DFT results

At the LAK + Boltzmann transport with a constant mean free path level, C14 Laves phase ScRe₂ (DFT-r2SCAN optimised crystal structure) (remark: the same calculation in r2SCAN missed its lab check; the mean Hall coefficient's sign depends on the scattering that is assumed) shows an ordinary weak-field Hall coefficient at 295 K (negative if electron-like) (field along a) of -1.91 ×10⁻¹⁰ m³/C, an ordinary weak-field Hall coefficient at 295 K (negative if electron-like) (field along c) of 1.14 ×10⁻¹⁰ m³/C and an ordinary weak-field Hall coefficient at 295 K (negative if electron-like) (averaged over directions) of -0.889 ×10⁻¹⁰ m³/C. According to RPBE on rescaled r2SCAN geometries, one Cl atom captured by the Al monovacancy in RhAl [Pm-3m] (Cl with 8 Rh and 6 Al neighbors) (remark: not checked against measurements; the small cell strains the interstitial, raising its energy) has a binding energy of interstitial Cl to the vacancy (positive if they attract, without zero-point energy) of 4.05 eV and a binding energy of interstitial Cl to the vacancy (positive if they attract, with zero-point energy from r2SCAN) of 4.09 eV. According to harmonic transition-state theory on optB88-vdW//rev-vdW-DF2, the elementary step CC(O)CC(CF₂)O* + * → CCCC(CF₂)O* + O* on θ-CuAl₂(001) with Al termination (remark: the same calculation in rev-vdW-DF2 missed its lab check on barriers; the surface itself rearranges; only an estimate, as no saddle converged) has a log10 of the forward rate constant in s⁻¹ (200 °C) of 9.2, a log10 of the forward rate constant in s⁻¹ (300 °C) of 9.9, a log10 of the forward rate constant in s⁻¹ (400 °C) of 10.4 and a log10 of the backward rate constant in s⁻¹ (300 °C, per site at unit coverages) of -4.8. According to ωB97M-V/SMD//B3LYP-D4, the aqueous oxidation of the Ge-Si bond of GeH-Si at a corner of a ten-atom cage cut from silicon and capped with H, as on a (111) face, with Si elsewhere (a cluster model of SiGe) by H2O2 (3 further explicit waters, etchant at 1 mol/L, multistep oxidation) (remark: this method missed its lab check; the change with temperature is unreliable; ωB97M-V's barriers for Ge and SiGe are far above those from measured etch rates) has a Gibbs energy barrier at 80 °C (largest rise from the reactants or any minimum reached first) of 136.9 kJ/mol and a log10 of the Eyring rate per bond in s⁻¹ (80 °C, 1 mol/L of etchant) of -7.4. According to HSE06 + Boltzmann transport with a constant mean free path, Ca₂Ir₂Si [C2/c] (r2SCAN-relaxed structure, b < c < a) (remark: not checked against measurements) has a transverse orbital magnetoresistance Δρ/ρ (averaged over three axes, with field times mean free path at 100 T nm) of 1.6 %, a transverse orbital magnetoresistance Δρ/ρ (averaged over three axes, with field times mean free path at 1000 T nm) of 43 %, a longitudinal orbital magnetoresistance Δρ/ρ (averaged over three axes, with field times mean free path at 100 T nm) of 0.94 % and a longitudinal orbital magnetoresistance Δρ/ρ (averaged over three axes, with field times mean free path at 1000 T nm) of 24 %. According to HSE, an N vacancy in a stack of orthorhombic Hf0.5Zr0.5O2 between TiN(111) electrodes (1.2 Å into the electrode, measured from interface 1, bonded to 6×Ti, 6.3×10¹³/cm²) (remark: one site in one model; run without spin; not checked against measurements) has a formation energy at the electrode's Fermi level (against N2 molecules) of 3.07 eV. According to HSE06 on r2SCAN+rVV10 geometries, cation-codoped polar orthorhombic HfO₂ containing Al (12.5% of cation sites) and Ta (12.5% of cation sites) (stress-free, one SQS (Hf₂₄Al₄Ta₄O₆₄), homogeneous switching, polar layers become spacers and spacers become polar) has a calculated band gap (at the transition state) of 5.43 eV. According to harmonic transition-state theory on r2SCAN+rVV10//rev-vdW-DF2, the bond scission of adsorbed BHOH that gives BOH* and H* on ruthenium (0001) (remark: the same calculation in rev-vdW-DF2 missed its lab check on barriers; a bond is so stretched that an adsorbate may be little more than its pieces) has a log10 of the forward rate constant in s⁻¹ (200 °C) of 13.0, a log10 of the forward rate constant in s⁻¹ (300 °C) of 13.1 and a log10 of the forward rate constant in s⁻¹ (400 °C) of 13.1. According to LAK ΔSCF on r2SCAN geometries, an In atom (neighbours O at 2.03, 2.07, 2.09 and 2.10 Å; nearest metal Zn at 3.23 Å; 2.64 Å from the defect) at interstitial H (charge +1; as a hydroxyl; nearest metals Zn at 2.5 Å, Zn at 2.6 Å, In at 2.6 Å, In at 2.6 Å and In at 2.8 Å) in amorphous mixed oxide of indium, gallium and zinc in the atomic proportions 5:1:6 (remark: not checked against measurements; a learned potential made the glass; without the cell's charged background, about 0.2 eV higher per unit of positive charge) has a core-level In 3d binding-energy shift (relative to its element's mean in the defect-free film) of 0.80 eV. At the LAK on r2SCAN geometries level, an O atom (bonded to 2 Ga and 2 Zn; 2.89 Å from the defect) at interstitial H (charge -1; as H on metal; nearest metals Zn at 1.7 Å, In at 1.9 Å, Zn at 3.2 Å, Ga at 3.3 Å and Ga at 3.3 Å) in amorphous mixed oxide of indium, gallium and zinc in the atomic proportions 1:1:2 (remark: such values missed their lab check; a learned potential made the glass; usually not the lowest form at this charge) shows a quadrupole coupling C_Q of ¹⁷O of 3.13 MHz. At the HSE06 ΔSCF on r2SCAN+rVV10 geometries level, a surface Ga atom (bonded to 4 O, and to O of the adsorbate; 2.6 Å below the adsorbate-free surface's top heavy atom) beside intact adsorbed H2O on amorphous InGaZnO₄ bearing 6.9 OH groups per square nanometer (at a coverage of 0.86/nm²) (remark: its lab check passed, but had no case like this; one small patch, and a learned potential made the glass; the surface is metastable, as it has a lower form; its calibration, in a metal, may not carry over) shows a core-level Ga 2p3/2 binding energy (from the vacuum level of the adsorbate-free surface, calibrated to one measured line) of 1122.39 eV. At the r2SCAN on r2SCAN+rVV10 geometries level, a C atom (in CF; bonded to F, and to 2 Si and Ni of the surface) of reacted CF2 (split into CF (on Ni and Si) and F (on Si)) on bare (010) surface of NiSi (space group Pnma, b < a and b < c) (at a coverage of 0.89/nm²) (remark: the thin slab distorts; the surface is metastable, as it has a lower form; other products may be lower) shows a Bader charge of C (ground state) of -0.86 e, a Bader charge of C (with the core hole, counting its charge) of -1.06 e and an adsorbate's gain of Bader electrons with the core hole (which overstates the charge transfer) of 0.94.